Computed values

Formula & System & Method & Remark & Result \\
\hline
reaction Mo(CH2CHCH2)Cp(CO)2* + O* → Mo(CH2CHCH2)Cp(CO)* + CO2* on Mo(111) & - & harmonic transition-state theory on r2SCAN+rVV10//rev-vdW-DF2 & the same calculation in rev-vdW-DF2 missed its lab check on barriers; the barrier may be far too high, as the path may not begin at the reactant's lowest pose; only an estimate, as no saddle converged & log10(k$_f$/s⁻¹) at 200 °C, per site at unit coverages -7.6; log10(k$_f$/s⁻¹) at 300 °C, per site at unit coverages -3.7; log10(k$_f$/s⁻¹) at 400 °C, per site at unit coverages -1.0 \\
reaction Ru(C2H5)Cp(CO)2* → Ru(C2H5)Cp(CO)* + CO* on Ru(0001) precovered with 7.5 NH per nm² & simulation cell of 1.59 nm² in the surface plane & harmonic transition-state theory on rev-vdW-DF2 & this method missed its lab check on clean surfaces' barriers; the layer has a lower arrangement that the search missed; may be too fast, as any rise to the separated fragments isn't counted & log₁₀ of the forward rate constant k$_f$ (s⁻¹) at 200 °C 11.7; log₁₀ of the forward rate constant k$_f$ (s⁻¹) at 300 °C 11.9; log₁₀ of the forward rate constant k$_f$ (s⁻¹) at 400 °C 12.0; log10 of the reactive uptake coefficient at 300 °C, excluding site blocking by the layer 0.0 \\